compound  space group  theory  remark  result  experiment
Mg4STeSe2  Amm2  HSE06  -  max. Γ phonon freq. (computed cell) 318.9 cm-1; Mg4STe3–Mg4SSe3 mixing energy (Amm2 endmembers as reference) 17.05 meV atom⁻¹  -
ZnTaPt2  Pmm2  r2SCAN  -  calculated electronic band gap 0.00 eV  -
rock-salt VC  Fm-3m  r2SCAN  -  unit-cell edge length a 4.145 Å; density ρ 5.873 g/cm^3; avg. NN distance rNN 2.072 Å; average nearest-neighbor distance around V (CN = 6) 2.072 Å  a = 4.15 Å (NaCl type), density 5.77 g/cm³ (specific gravity)
Cs2SnCl2I2  I4/mmm  LDA  doubtful: it includes the strain energy of another functional's geometry  enthalpy of formation -1.60 eV atom⁻¹  -